Relaxed structures from a DFT study of amorphous Ru24W36C40; melt-quenched

They can include metastable forms, forms that only their symmetry keeps from distorting, and reference structures, such as a clean host or a free molecule. Many lattices were held, and may come from another functional. Learned potentials proposed many of the starting structures, and made any amorphous part.

A cell of the glass (56 C, 34 Ru and 50 W atoms), relaxed in PBEsol with its volume free:
140
Lattice="11.7585 0 0 0 11.7585 0 0 0 11.7585" pbc="T T T"
C 7.39 6.291 0.042
Ru 5.024 2.487 0.287
Ru 3.075 7.452 0.282
C 4.909 0.044 0.527
C 10.421 0.775 0.569
C 7.04 2.54 0.617
Ru 2.19 3.588 0.611
Ru 0.651 5.972 0.646
W 5.899 7.443 0.634
C 7.325 9.113 0.585
W 2.611 0.877 0.736
W 7.1 0.533 0.815
W 9.086 2.547 0.797
C 10.36 6.568 0.783
C 1.545 10.844 0.928
Ru 4.254 5.091 1.141
C 9.223 0.222 1.163
W 6.919 4.559 1.181
W 3.624 10.084 1.191
Ru 0.097 2.125 1.275
Ru 8.543 7.594 1.298
W 0.88 8.912 1.328
C 3.674 2.506 1.84
Ru 9.854 4.999 1.85
Ru 10.215 9.612 2.066
W 6.224 9.927 2.142
C 10.434 3.175 2.302
C 2.744 8.562 2.322
W 0.072 11.594 2.316
W 4.831 0.711 2.599
C 5.88 7.953 2.619
W 2.502 6.547 2.759
C 6.77 0.162 2.937
W 0.467 4.221 2.888
W 11.215 7.101 2.853
W 8.804 0.195 3.24
W 2.092 2.109 3.166
W 5.803 6.013 3.25
C 9.203 8.084 3.157
C 6.685 4.021 3.285
C 3.92 5.204 3.273
Ru 8.597 3.512 3.436
W 4.712 3.347 3.595
Ru 4.316 8.599 3.631
C 1.642 0.199 3.729
Ru 10.994 1.98 3.84
C 1.034 5.924 3.929
Ru 8.803 6.141 3.882
Ru 1.405 8.806 3.981
Ru 3.437 11.003 3.996
W 7.208 8.331 4.136
C 9.284 9.248 4.113
Ru 6.801 1.854 4.233
C 1.02 10.798 4.242
C 8.922 1.804 4.549
C 8.439 10.322 4.556
Ru 2.453 4.531 4.773
C 11.466 7.916 4.77
C 11.37 3.68 4.912
W 6.446 10.935 4.867
Ru 11.007 10.028 5.025
C 2.776 2.517 5.107
W 11.197 5.751 5.239
Ru 4.446 1.31 5.323
W 7.114 4.617 5.341
W 1.105 1.145 5.612
Ru 2.9 7.623 5.621
Ru 5.518 6.916 5.687
Ru 10.048 0.658 5.848
C 3.695 5.855 5.791
W 9.49 7.824 5.844
W 9.529 3.402 6.002
C 8.973 5.627 5.982
C 6.451 8.854 6.014
W 4.475 9.598 6.048
Ru 1.785 10.356 6.127
W 4.644 4.149 6.411
W 7.345 1.12 6.584
C 5.405 11.683 6.642
Ru 0.504 3.855 6.747
W 0.48 8.104 6.673
Ru 8.871 10.344 6.699
C 7.607 8.705 6.873
Ru 2.821 2.542 7.137
C 0.446 5.987 7.215
C 9.26 1.768 7.444
C 5.796 5.529 7.405
C 1.216 0.126 7.461
W 2.452 5.731 7.474
W 7.7 6.637 7.499
W 3.421 11.733 7.604
W 11.297 10.57 7.736
W 11.384 1.599 7.861
W 10.246 5.633 7.865
Ru 6.96 3.87 7.957
W 2.744 8.854 8.126
C 4.762 9.276 8.102
C 6.336 2.021 8.202
C 5.682 6.591 8.31
C 3.466 4.182 8.356
Ru 10.11 8.274 8.468
C 11.509 3.519 8.629
C 0.471 8.996 8.679
W 6.104 0.062 8.799
Ru 7.759 9.483 8.813
W 8.973 0.234 8.929
W 9.324 3.331 8.946
C 3.017 1.601 8.99
C 8.246 5.201 8.976
C 2.935 7.025 9.011
C 5.788 9.636 8.977
W 4.749 2.808 9.287
C 2.858 10.667 9.271
W 0.753 7.099 9.356
W 1.689 3.199 9.464
C 10.953 11.724 9.532
W 1.346 0.377 9.623
W 4.84 7.787 9.711
C 10.421 6.601 9.806
C 9.21 9.149 10.029
Ru 3.218 5.381 10.115
W 6.465 5.584 10.096
Ru 7.153 2.074 10.247
Ru 11.368 4.739 10.157
W 4.016 0.32 10.354
C 7.436 11.694 10.512
W 10.959 1.819 10.597
W 1.802 9.527 10.585
C 5.997 3.748 10.789
C 1.489 4.816 10.908
C 9.85 3.552 10.963
W 9.113 5.471 11.148
C 3.877 9.194 11.13
W 5.862 10.107 11.115
C 1.24 1.947 11.231
C 4.594 6.257 11.289
W 10.615 8.155 11.272
C 1.028 7.72 11.357
Ru 11.434 10.831 11.513
Ru 8.741 10.283 11.556

A cell of the glass (56 C, 34 Ru and 50 W atoms), relaxed in PBEsol with its volume free:
140
Lattice="11.7714 0 0 0 11.7714 0 0 0 11.7714" pbc="T T T"
Ru 8.41 2.681 0.022
Ru 8.167 9.152 0.047
W 9.654 6.873 0.135
W 11.027 2.001 0.245
Ru 3.299 8.642 0.223
W 5.761 2.588 0.251
W 7.468 5.248 0.395
W 2.29 6.177 0.386
C 2.909 1.36 0.454
C 11.113 5.479 0.596
W 5.577 10.311 0.68
Ru 4.643 4.999 0.828
C 1.559 9.67 0.89
W 11.65 11.035 0.945
Ru 0.729 4.121 1.053
C 6.555 8.485 1.053
C 2.741 4.351 1.22
C 4.218 7.033 1.218
C 9.44 10.59 1.157
W 2.907 11.145 1.425
Ru 9.722 4.43 1.677
Ru 10.101 8.774 1.708
Ru 7.072 0.572 1.799
Ru 1.353 1.521 1.789
W 3.63 2.738 2.089
C 11.166 1.014 2.164
C 1.614 7.182 2.326
C 5.6 1.985 2.39
Ru 7.153 3.35 2.363
W 11.484 6.4 2.378
W 5.982 6.945 2.382
Ru 9.462 2.004 2.538
C 7.2 5.318 2.495
W 3.324 8.212 2.716
Ru 0.705 9.106 2.682
W 7.483 9.262 2.709
C 6.112 10.754 2.785
Ru 8.74 6.643 2.902
Ru 10.013 11.208 3.099
Ru 4.665 0.176 3.166
C 8.323 0.705 3.338
W 11.747 3.504 3.436
C 3.425 10.213 3.471
C 3.67 4.063 3.705
W 0.817 0.046 3.789
C 3.43 5.44 3.868
C 2.051 10.179 3.915
C 6.34 8.131 4.138
C 8.946 9.863 4.228
Ru 2.152 2.592 4.286
C 10.059 2.802 4.304
W 1.749 6.395 4.321
W 10.407 8.48 4.267
W 5.258 2.754 4.362
C 11.618 5.492 4.365
Ru 6.765 5.006 4.454
W 9.624 4.882 4.567
Ru 4.615 7.008 4.615
W 5.151 9.814 4.719
Ru 7.442 11.339 4.651
W 8.092 2.48 5.036
C 9.137 7.021 5.006
C 11.031 0.287 5.069
C 2.147 0.847 5.28
C 6.343 1.213 5.288
Ru 1.135 9.018 5.326
C 2.727 7.738 5.442
W 7.761 8.68 5.546
W 4.164 0.75 5.75
W 3.552 4.569 5.831
C 8.038 4.291 5.913
Ru 0.797 4.352 5.884
C 5.54 5.708 5.91
W 11.043 2.086 6.023
W 10.044 10.559 6.011
W 11.051 6.73 6.182
C 11.117 8.875 6.325
C 4.289 10.594 6.45
Ru 0.801 11.586 6.534
C 4.361 2.717 6.566
C 7.948 10.663 6.569
W 8.165 6.149 6.703
C 9.103 1.978 6.899
Ru 6.073 4.037 6.894
W 2.187 2.223 6.995
W 3.461 8.798 6.99
W 7.366 0.853 7.07
Ru 1.894 6.499 7.071
Ru 5.683 7.312 7.076
C 2.154 4.485 7.441
Ru 6.095 10.029 7.403
C 7.404 8.173 7.507
C 9.998 2.769 7.743
Ru 10.721 4.607 7.794
C 9.848 6.5 7.863
C 3.805 6.958 7.936
Ru 0.726 8.995 7.999
W 2.991 11.429 8.206
C 1.285 0.907 8.342
W 5.034 1.573 8.281
C 6.936 5.354 8.373
Ru 9.026 10.947 8.378
W 3.813 3.862 8.606
Ru 11.673 2.356 8.827
C 2.656 9.432 8.798
C 4.994 11.275 8.777
W 11.432 11.297 8.885
C 6.937 1.629 9.028
Ru 5.103 5.938 9.137
W 11.428 6.932 9.14
W 8.928 1.826 9.29
W 1.276 4.762 9.38
W 8.627 5.921 9.431
Ru 7.111 8.419 9.408
W 6.682 3.693 9.626
W 2.614 7.415 9.606
W 4.665 9.461 9.745
W 6.786 11.43 9.802
Ru 10.138 8.919 9.9
C 8.356 9.933 9.946
C 4.684 2.619 10.145
C 8.657 3.89 10.126
C 3.217 5.322 10.129
C 10.928 1.031 10.225
W 1.756 10.214 10.483
W 4.068 0.591 10.694
Ru 1.301 1.033 10.695
W 10.563 4.368 10.698
C 0.967 6.555 10.657
C 0.728 3.243 10.794
C 11.364 10.192 10.78
C 5.763 5.075 10.974
C 7.762 7.15 10.979
W 9.403 11.538 11.043
W 2.886 3.293 11.143
W 5.626 7.267 11.417
C 3.762 10.441 11.381
C 6.056 0.476 11.619
C 7.53 0.839 11.556
W 0.322 8.257 11.737
